## the gas-phase ligand exchange VCl4 + SiH(CH3)3 → VHCl3 + SiCl(CH3)3
r²SCAN-D4//ωB97X-D3(BJ) results
remark: not checked against measurements
298 K reaction enthalpy: 33.1 kJ mol⁻¹

## gas-phase oxidative addition Rh(EtCp)(CO) + CH3CH2I → Rh(C2H5)(EtCp)I(CO)
PBE0-D3(BJ)//ωB97X-D3(BJ) results
remark: the same calculation in ωB97M-V missed its lab check on transition metals' reaction enthalpies
298 K reaction enthalpy: -201.5 kJ mol⁻¹

## gas-phase protolysis Si(CH3)(N(CH3)2)(OCH3)2 + CH3OH → Si(N(CH3)2)(OCH3)3 + CH4
r²SCAN-D4//ωB97X-D3(BJ) results
298 K reaction enthalpy: -118.6 kJ mol⁻¹

## the gas-phase abstraction Mo((CH3)3CN)2(N(CH3)2)2 + H → Mo((CH3)3CN)2(CH3NCH2)(N(CH3)2) + H2
r²SCAN-D4//ωB97X-D3(BJ) results
remark: the same calculation in ωB97M-V missed its lab check on transition metals' reaction enthalpies
298 K reaction enthalpy: -80.4 kJ mol⁻¹